Calculated properties

| Crystal | Case | Theory | Remark | Reacting H···Cl separation at the transition state [Å] | Reacting Hf···O separation at the transition state [Å] | Reacting O···H separation at the transition state [Å] | Reacting Hf···Cl separation at the transition state [Å] |
|---|---|---|---|---|---|---|---|
| amorphous SiO2 surface with an OH density of 4.1 nm⁻² | reaction [C4H9O3P]H* + HfCl4 → [C4H9O3P]HfCl3* + HCl at a full inhibitor layer of butylphosphonic acid (bound by BuPO3H2 + OH* → PC4H10O3* + H2O; 3.4 per nm²), 1.45 nm² of surface per supercell | r²SCAN+rVV10 | an unconfirmed saddle; one patch of a glass that a learned potential made; the slab has a lower form | 1.43 | 2.22 | 1.37 | 2.72 |